Compound; Case; Theory; Remark; Binding energy of the Mo 3d5/2 photoemission line (zero at the Fermi level, calibrated using one measured line) [eV]; Mo 3d5/2 relative binding energy (substrate line set to zero) [eV]; Initial-state component of the Mo 3d5/2 binding energy shift with respect to the substrate line [eV]; Final-state relaxation term in BE(Mo 3d5/2) − BE(substrate Mo 3d5/2) [eV]
bare Mo(110); "surface Mo atom (bonded to H and 10 Mo, and to C of the adsorbate; 0.1 Å above the adsorbate-free surface's top heavy atom) beside intact adsorbed AlHMe2, coverage 0.89 per nm²"; r2SCAN ΔSCF on r2SCAN+rVV10 geometries; "its lab check passed, but had no case like this; partly dissociated, with a bond stretched by over 18%; at best metastable, as a reacted form is lower"; 227.77; -0.13; -0.02; -0.11